Simulation summary

RPBE predicts that Si at a Σ = 13 (510)[001] symmetric tilt GB in body-centred cubic Mo (A = 0.76 nm² per solute) (remark: the same calculation in r2SCAN missed its lab check) has an E_seg at the most favorable segregation site, relative to a substitutional site in bulk Mo (negative if bound) of -0.98 eV.
r²SCAN gives W at the coincidence boundary between Mo (110) and TiN (001) (substituting on the most compressed Mo site, one solute atom per 0.84 nm², matched at 12:10 surface cells, rotated by 26.2°, TiN strained by -1.9% and -4.1%) (remark: not checked against measurements; an idealized interface, with no sites tried inside the TiN) an E_seg vs. substitutional solute in bulk Mo (E_seg < 0: segregation favored) of 0.06 eV.
r²SCAN gives Mn at the coincidence interface of Mo(110) with Al-terminated α-Al2O3(0001) (substituting on the most open Mo site, one solute atom per 0.77 nm², matched at 11:4 surface cells, rotated by 7.1°, Al2O3 strained by 2.4% and -3.9%) (remark: not checked against measurements; an idealized interface, with no sites tried inside the Al2O3; the cell's two interfaces act on each other across the thin layer) an E_seg vs. substitutional solute in bulk Mo (E_seg < 0: segregation favored) of 0.04 eV.